Calculated properties

formula	space group	system	functional	remark	result
Ti2N	P42/mnm	Pt dopant on a N site (Pt(N)), chemical-potential range limited by precipitation of the pure elements or by vacancies forming spontaneously, without other compounds as competing phases	optB86b-vdW on r²SCAN geometries	not checked against measurements	Pt impurity formation energy in the Ti-rich limit, referenced to bulk Pt 2.31 eV; Pt impurity formation energy in the N-rich limit, referenced to bulk Pt 6.66 eV
CuAl2	I4/mcm	Au dopant on an Al site (Au(Al)), chemical-potential range limited by precipitation of the pure elements or by vacancies forming spontaneously, without other compounds as competing phases	optB86b-vdW on r²SCAN geometries	not checked against measurements	Au impurity formation energy in the Cu-rich limit, referenced to bulk Au -0.14 eV; Au impurity formation energy in the Al-rich limit, referenced to bulk Au 0.10 eV
zirconium interstitial in amorphous Ta2N	-	initial guess: largest voids, structure relaxed, mean across sites	PBEsol on r²SCAN geometries	not checked against measurements; a learned potential made the glass; the glass settled further at some sites	solution energy referenced to bulk Zr -0.85 eV
silver interstitial in amorphous TaB2	-	initial guess: largest voids, structure relaxed, mean across sites	r2SCAN meta-GGA	not checked against measurements; a learned potential made the glass	solution energy referenced to bulk Ag 2.93 eV
TaSi2	P6222	Mo dopant on a Ta site (Mo(Ta)), chemical-potential range limited by precipitation of the pure elements or by vacancies forming spontaneously, without other compounds as competing phases	PBEsol on r²SCAN geometries	not checked against measurements	Mo impurity formation energy in the Ta-rich limit, referenced to bulk Mo 0.17 eV; Mo impurity formation energy in the Si-rich limit, referenced to bulk Mo -1.58 eV
TiSi2	Fddd	Mn on Ti's site, rich limits set by the pure elements or spontaneous vacancies, ignoring other compounds	PBEsol on r²SCAN geometries	not checked against measurements	Mn impurity formation energy in the Ti-rich limit, referenced to bulk Mn 1.03 eV; Mn impurity formation energy in the Si-rich limit, referenced to bulk Mn -0.98 eV
Hf	P63/mmc	interstitial N (N(i)), N absorbed from N2 gas into its preferred site, coordinated to 6 Hf	r²SCAN+rVV10 on rescaled r²SCAN geometries	the same calculation in r2SCAN missed its lab check on heats of solution	solution energy without ZPE correction -4.46 eV; dissolution energy with r2SCAN zero-point correction -4.44 eV
organosilicate glass (SiCOH) with CH2 as a quarter of its bridges (modelled as Si32C16O48H32)	-	one Kr atom, at one cell's lowest site, centred 2.76 Å from the nearest atom of the undisturbed glass, closest contact Kr to H 2.89 Å	r²SCAN on r²SCAN+rVV10 geometries	not checked against measurements; the glass is a bond-switching model	energy of solution from the gas phase (negative if energetically favourable) -0.07 eV
ZrN	Fm-3m	Cu on N's site	PBEsol on r²SCAN geometries	not checked against measurements	heat of solution of copper (references: bulk Cu, N2) 5.83 eV
Mo2N	I41/amd	interstitial Ag (Ag(i))	RPBE on r²SCAN geometries	not checked against measurements; the host's order may not be its lowest; the perfect host can distort, which makes this less sure; the ideal crystal is unstable in this method; a lower, rearranged form of the interstitial may be missing	solution energy of Ag relative to bulk Ag 5.47 eV
WSi2	I4/mmm	In dopant on a Si site (In(Si))	RPBE on r²SCAN geometries	not checked against measurements; may not be converged with the cell's size	defect formation energy of dissolved In, chemical potentials fixed by bulk In and bulk Si 2.45 eV
TiAl3	I4/mmm	Sn dopant on an Al site (Sn(Al)), lowest-energy inequivalent site, rich limits bounded by the elemental phases or spontaneous vacancy formation, competing compounds not considered	optB86b-vdW on r²SCAN geometries	not checked against measurements	Sn impurity formation energy in the Ti-rich limit, referenced to bulk Sn -0.18 eV; Sn impurity formation energy in the Al-rich limit, referenced to bulk Sn 0.36 eV
NbAl3	I4/mmm	O at a vacancy trap on the Nb sublattice, O neighboring 4 Al, incl. Nb vacancy formation, μ_O from O2(g), μ_Nb from pure Nb	r²SCAN+rVV10 on rescaled r²SCAN geometries	not checked against measurements	solution energy without ZPE correction -0.81 eV; dissolution energy with r2SCAN zero-point correction -0.80 eV
an extra Li atom in amorphous Al3O3N	-	charge +1, Fermi level at mid-gap, mean over cells' lowest sites	DD-PBE0 on r²SCAN geometries	not checked against measurements; a learned potential made the glass	solution energy relative to a free lithium atom -3.55 eV
Mo	Im-3m	Cl bound to a monovacancy, Cl coordination: 9 Mo, incl. E_f(vacancy), Cl source: Cl2 gas	PBEsol on rescaled r²SCAN geometries	not checked against measurements	solution energy without ZPE correction 2.64 eV; dissolution energy with r2SCAN zero-point correction 2.66 eV
an extra Ru atom in amorphous AlN	-	charge +1, Fermi level at mid-gap, mean over cells' lowest sites	PBEsol on r²SCAN geometries	not checked against measurements; a learned potential made the glass	solution energy referenced to bulk Ru 3.19 eV; solution energy relative to a free ruthenium atom -4.58 eV
aluminum interstitial in amorphous Ta2O5	-	q = +3, midgap Fermi level, mean over the most stable site in each supercell	r2SCAN meta-GGA	not checked against measurements; a learned potential made the glass	solution energy referenced to bulk Al -5.49 eV; solution energy relative to a free aluminum atom -9.08 eV
manganese interstitial in amorphous SiO2	-	q = +2, midgap Fermi level, mean over the most stable site in each supercell	PBEsol on r²SCAN geometries	not checked against measurements; a learned potential made the glass	solution energy referenced to bulk Mn 3.21 eV; solution energy relative to a free manganese atom -1.34 eV
an extra Cu atom in amorphous SiO2 with one OH group to six Si	-	charge +1, Fermi level at mid-gap, mean over cells' lowest sites	HSE06 on r²SCAN geometries	not checked against measurements; the glass is a bond-switching model	solution energy relative to a free copper atom -2.13 eV
borophosphosilicate glass with three B and two P to 14 Si (modelled as Si28B6P4O75)	-	one Ne atom, at one cell's lowest site, centred 3.05 Å from the nearest atom of the undisturbed glass, closest contact Ne to O 3.05 Å	rev-vdW-DF2 on r²SCAN+rVV10 geometries	not checked against measurements; the glass is a bond-switching model	energy of solution from the gas phase (negative if energetically favourable) -0.12 eV
TiB2	P6/mmm	interstitial Ni (Ni(i))	optB86b-vdW on r²SCAN geometries	not checked against measurements; may not be converged with the cell's size	solution energy of Ni relative to bulk Ni 6.89 eV
Ti5Si3	P63/mcm	Mo dopant on a Ti site (Mo(Ti)), lowest-energy inequivalent site, rich limits bounded by the elemental phases or spontaneous vacancy formation, competing compounds not considered	PBEsol on r²SCAN geometries	not checked against measurements	Mo impurity formation energy in the Ti-rich limit, referenced to bulk Mo 0.15 eV; Mo impurity formation energy in the Si-rich limit, referenced to bulk Mo -1.19 eV
Si4O5N2 with an amorphous structure	-	one CH4 molecule, site of lowest insertion energy in one supercell, nearest atom of the unperturbed glass 2.53 Å from its center, tightest contact H–O 2.20 Å	r²SCAN on r²SCAN+rVV10 geometries	not checked against measurements; a learned potential made the glass	energy of solution from the gas phase (negative if energetically favourable) 0.32 eV
indium interstitial in amorphous Ta36Si14N50	-	initial guess: largest voids, structure relaxed, mean across sites	RPBE on r²SCAN geometries	not checked against measurements; a learned potential made the glass; the glass settled further at some sites	solution energy referenced to bulk In 1.85 eV
an extra Ag atom in amorphous Ti38B25N37	-	relaxed from the largest voids, mean over sites	r2SCAN meta-GGA	not checked against measurements; a learned potential made the glass	solution energy referenced to bulk Ag 1.96 eV
Ta	Im-3m	interstitial Co	optB86b-vdW on r²SCAN geometries	not checked against measurements	solution energy of Co relative to bulk Co 2.53 eV
Al2O3 with an amorphous structure	-	one N2 molecule, site of lowest insertion energy in one supercell, nearest atom of the unperturbed glass 2.32 Å from its center, tightest contact N–Al 2.14 Å	PBE0-D3(BJ) on r²SCAN+rVV10 geometries	not checked against measurements; a learned potential made the glass; for the intact gas, which may also react with the glass	energy of solution from the gas phase (negative if energetically favourable) 0.81 eV
extra Bi atom in OSG (SiCOH) with a methyl group on every Si	-	charge state q = 0, lowest-energy site per supercell, averaged over supercells	DD-PBE0 on r²SCAN geometries	not checked against measurements; the glass is a bond-switching model	solution energy relative to a free bismuth atom 0.37 eV
Ta2N	P-31m	Cl at a vacancy trap on the Ta sublattice, Cl coordinated by 5 Ta and 4 N, vacancy formation energy included, Cl from HCl releasing H2, removed Ta referenced to elemental Ta	r2SCAN meta-GGA	not checked against measurements	solution energy without ZPE correction 3.98 eV; E_sol (with ZPE) 3.98 eV
Ni	Fm-3m	O trapped at a vacancy, ferromagnetic, O next to 4 Ni, including the vacancy's formation, O taken from O2 gas	r²SCAN on rescaled RPBE geometries	not checked against measurements; this functional tends to overestimate metals' moments	solution energy without ZPE correction 0.68 eV; solution energy including RPBE zero-point energy 0.69 eV
WN	Pm-3m	interstitial H (H(i)), H absorbed from H2 gas into its preferred site, coordinated to 6 W	r²SCAN+rVV10 on rescaled r²SCAN geometries	not checked against measurements	solution energy without ZPE correction 0.08 eV; dissolution energy with r2SCAN zero-point correction 0.08 eV
RuSi	Pm-3m	interstitial F (F(i)), F dissolved from F2 gas into its most stable position, adjacent to 1 Si, with off-site displacement of host Si	r2SCAN meta-GGA	not checked against measurements	solution energy without ZPE correction 2.32 eV; E_sol (with ZPE) 2.37 eV